According to PET-OMat-S (machine-learned potential), TiRhPtIn (I-4m2) has a VRH shear modulus G of 63.96 GPa, an E_VRH of 170.4 GPa, a C11 of 209.4 GPa, a C12 of 146.0 GPa, a C13 of 137.7 GPa and a C33 of 267.2 GPa.
At the SevenNet-l3i5 (machine-learned potential) level, BaPO3 (Fm-3m) (remark: without LO-TO splitting) shows a highest optical phonon frequency at Γ of 722 cm^-1.